First-principles data

Task: estimate the r2SCAN result for Co2Sc3Si3 [Cmcm].
Answer: density of states at the Fermi level 0.40 per eV per atom

Task: estimate the r²SCAN+rVV10 shifted to the HSE06 gap result for Ho3Li4PmTe8 [R-3m].
Answer: static refractive index n(0) 2.78, optical dielectric constant 7.75, RI at 589 nm 3.19, long-wavelength birefringence 0.136, birefringence (λ = 589 nm) 0.275 and direct absorption edge (α = 1 μm⁻¹) 2.74 eV

Task: estimate the r2SCAN result for In4IrPdY2 [Amm2].
Answer: orbital-resolved DOS at EF for Y 4d (eV⁻¹ per Y atom) 0.79, orbital-resolved DOS at EF for Ir 5d (eV⁻¹ per Ir atom) 0.40, orbital-resolved DOS at EF for Pd 4d (eV⁻¹ per Pd atom) 0.15, orbital-resolved DOS at EF for In 5s (eV⁻¹ per In atom) 0.042 and orbital-resolved DOS at EF for In 5p (eV⁻¹ per In atom) 0.39

Q: What does r²SCAN+rVV10 give for C14H12CdO7 [Ima2]?
A: The mean atoms-in-molecules (AIM) basin volume for Cd is 14.2 Å3, the mean atoms-in-molecules (AIM) basin volume for H is 5.0 Å3, the mean atoms-in-molecules (AIM) basin volume for C is 10.1 Å3 and the mean atoms-in-molecules (AIM) basin volume for O is 16.4 Å3.

Task: estimate the r2SCAN result for O6P2Pd [Pmna].
Answer: single-crystal elastic constant C44 16.3 GPa, single-crystal elastic constant C55 6.5 GPa and single-crystal elastic constant C66 18.3 GPa

Task: estimate the r²SCAN+rVV10 result for VOF3 [Cm].
Answer: in-plane electron mass 44 m0, me* (DOS) 22 m0, effective density of states in the conduction band at room temperature 2.6e+21 cm^-3, splitting between the lowest and second-lowest conduction bands 0.05 eV, mh* 39 m0 and hole effective mass parallel to the layers 44 m0

Task: estimate the r2SCAN result for Rh3Sc2Zr2 [R-3m].
Answer: λ_dip (reflectance) 470 nm and reflectance at the dip 38 %

Q: What does r2SCAN give for MgCu2-type Fe2Zr?
A: The main component Vzz of the EFG tensor at Zr is 0.00 ×10²¹ V/m², the main component Vzz of the EFG tensor at Fe is -5.16 ×10²¹ V/m² and the EFG asymmetry parameter η at the Fe site is 0.00.

Task: estimate the r2SCAN result for La2S4SrY [P2/m].
Answer: real part of the dielectric function at 633 nm -1.2 and absorptive part ε2 of the complex permittivity for 633 nm light 2.2

Task: estimate the r2SCAN result for the Mössbauer hyperfine parameters of 119Sn in BaCa2Mg2Sn2 [R-3m].
Answer: Sn Mössbauer shift δ (w.r.t. CaSnO3 or SnO2) 1.80 mm/s, Mössbauer quadrupole splitting of tin 0.41 mm/s, main component Vzz of the EFG tensor at Sn -4.93 ×10²¹ V/m² and EFG asymmetry parameter η at the Sn site 0.00

Task: estimate the r²SCAN+rVV10 result for As2CuSb [I-42d].
Answer: ε2 at 0.5 eV excluding the intraband (Drude) term 8.8, ε2 at 0.75 eV excluding the intraband (Drude) term 32, ε2 at 1 eV excluding the intraband (Drude) term 30, ε2 at 1.25 eV excluding the intraband (Drude) term 20, ε2 at 1.5 eV excluding the intraband (Drude) term 17 and ε2 at 2 eV excluding the intraband (Drude) term 16

Q: What does r²SCAN+rVV10 give for Sr8AsP3Br4 [R-3m]?
A: The NN Sr–P separation is 3.00 Å, the NN Sr–As separation is 3.03 Å and the NN Sr–Br separation is 3.31 Å.

Q: What does HSE06 give for BaO9S3 [P21]?
A: The calculated band gap is 4.77 eV.

Q: What does HSE06 give for Cl6Cs2HTl [I4mm]?
A: The calculated minimum vertical gap between the valence and conduction bands is 3.37 eV, the calculated energy gap including spin-orbit interaction is 3.22 eV and the calculated direct band gap with SOC is 3.37 eV.

Task: estimate the r2SCAN result for Cu4Sc3Si4 [Immm].
Answer: average net Bader charge per Sc atom 1.61 e, average net Bader charge per Cu atom -0.62 e and average net Bader charge per Si atom -0.59 e

Q: What does r2SCAN give for YTiSi3 [P63/mmc]?
A: The L* is 75, the CIELAB a* (+ red, − green) is 0.00, the b* coordinate in CIELAB colour space is 0.00 and the CIE 1976 a,b chroma is 1.

Q: What does r²SCAN+rVV10 give for Tl2TeS3 [Pnma]?
A: The B/G ratio is 2.51, the longitudinal wave velocity is 2.37 km/s, the vt is 1.21 km/s, the mean sound velocity vm is 1.35 km/s, the Debye temperature (ΘD) is 134 K and the κ_min is 0.29 W/(m K).

Q: What does r2SCAN give for BiC2CsO6 [C2/c]?
A: The mean atoms-in-molecules (AIM) basin volume for Cs is 34.7 Å3, the mean atoms-in-molecules (AIM) basin volume for Bi is 18.5 Å3, the mean atoms-in-molecules (AIM) basin volume for C is 3.3 Å3 and the mean atoms-in-molecules (AIM) basin volume for O is 16.1 Å3.

Task: estimate the r2SCAN result for Ba3CaMg [Pm-3m].
Answer: plasma frequency ωp 1.61 eV, Fermi velocity vF (rms) 2.40 ×10⁵ m/s, resistivity–mean free path product (ρλ) 49.7 ×10⁻¹⁶ Ω m² and degree of spin polarization of the current 36 %

Q: What does r2SCAN give for BrF6K2P [C2/m]?
A: The E_form is -2.79 eV/atom.

Task: estimate the r2SCAN result for KHg2-type Al2Sr.
Answer: ε2 at 3 eV excluding the intraband (Drude) term 19 and ε2 at 5 eV excluding the intraband (Drude) term 3.3

Q: What does r2SCAN give for Hf4NiPt [I422]?
A: The ρλ product along the least favorable axis is 33.9 ×10⁻¹⁶ Ω m².

Q: What does r²SCAN+U give for Co2F8MgNa [Cmmm]?
A: The NN Co–F separation is 1.91 Å, the NN Mg–F separation is 1.97 Å and the NN Na–F separation is 2.18 Å.

Task: estimate the r2SCAN result for GeRh2Sc [I4/mmm].
Answer: single-crystal elastic constant C11 258 GPa, single-crystal elastic constant C12 164 GPa, single-crystal elastic constant C13 142 GPa, single-crystal elastic constant C33 255 GPa, single-crystal elastic constant C44 81.6 GPa and single-crystal elastic constant C66 138 GPa

Q: What does r²SCAN+rVV10 give for C4H8Br2CdO4Pb2 [P-1]?
A: The energy offset between the first and second valence bands is 0.01 eV.

Task: estimate the r2SCAN result for LaCo2Zn5 [Immm].
Answer: mean atoms-in-molecules (AIM) basin volume for La 22.3 Å3, mean atoms-in-molecules (AIM) basin volume for Co 15.3 Å3 and mean atoms-in-molecules (AIM) basin volume for Zn 16.0 Å3

Task: estimate the r2SCAN result for SrO2 [I4/mmm].
Answer: mean atoms-in-molecules (AIM) basin volume for Sr 15.6 Å3 and mean atoms-in-molecules (AIM) basin volume for O 13.1 Å3

Task: estimate the r2SCAN result for YRuGa2 [Pnma].
Answer: E_form -0.64 eV/atom

Task: estimate the r2SCAN result for SrMg8Zn4 [I4/mmm].
Answer: average net Bader charge per Sr atom 1.21 e, average net Bader charge per Mg atom 1.13 e and average net Bader charge per Zn atom -2.36 e

Q: What does r2SCAN give for CuLa2Rh3Si4 [P-4m2]?
A: The unscreened Drude plasma energy is 4.13 eV, the smallest principal value of unscreened ħω_p is 2.45 eV, the lowest plasmon energy ħω_pl is 15.54 eV, the localised surface plasmon Q factor (−ε1/ε2) for 633 nm light is 0.36, the solar absorptivity of the opaque material is 39 % and the daylight transmission at 10 nm thickness is 40 %.

Q: What does r²SCAN+U give for CaFeO14P4V [P1]?
A: The main component Vzz of the EFG tensor at Ca is -4.21 ×10²¹ V/m², the EFG asymmetry parameter η at the Ca site is 0.81, the absolute value of eQV_zz/h at the calcium nucleus is 4.15 MHz, the highest Ca NQR frequency is 0.828 MHz, the main component Vzz of the EFG tensor at Fe is -3.84 ×10²¹ V/m² and the EFG asymmetry parameter η at the Fe site is 0.28.

Q: What does r²SCAN+rVV10 give for CH6N5NaO3 [C2/c]?
A: The E_form is -0.54 eV/atom.